With r2SCAN, we obtain for the (001) surface of tetragonal NiZnAs [P4/nmm] (5.5 Å thick layer) a ⟨d$_{NN}$⟩ of 2.485 Å, a slab thickness between the outermost nuclei of 3.239 Å and a shortest nearest-neighbor distance of 2.452 Å.
With vdW-DF2, we obtain for the (100) surface of tetragonal SrAg$_{2}$GeSi [I4mm] (4.4 Å thick layer) a density of electronic states g(E) within roughly 0.2 eV on either side of the Fermi level of 0.618 states/eV per atom.